| Crystal | Case | Method | Remark | Mean energy of the minority-spin Ga s level in the conduction band (above the valence band edge) [eV] | Bottom of the minority-spin Ga s level in the conduction band (above the valence band edge) [eV] | Top of the minority-spin Ga s level in the conduction band (above the valence band edge) [eV] | Filling of the minority-spin Ga s level in the conduction band [%] | Share on Ga of the minority-spin Ga s level in the conduction band [%] |
|---|---|---|---|---|---|---|---|---|
| ZnTe (F-43m) with Ga on 3.12% of the Zn sites (5.6×10²⁰ cm⁻³) | periodic array of neutral dopants, at the undoped r2SCAN+rVV10 lattice, no spin-orbit coupling | LAK on r2SCAN geometries | not checked against measurements | 2.20 | 1.83 | 2.31 | 0.0 | 31 |